{"formula": "ordered Ga₀.₅Al₁.₅O₃", "sg": "#146", "case": "mercury on the gallium site, site fraction 1/4", "xc": "GGA-PBE", "net spin magnetisation per cell [μ_B]": 1, "maximum site-projected spin moment [μ_B]": 0.162}
{"formula": "K₂TaNbO₆", "sg": "#225", "case": "neutral tantalum vacancy, 40-atom supercell", "xc": "SCAN", "net spin magnetisation per cell [μ_B]": 5, "maximum site-projected spin moment [μ_B]": 0.523}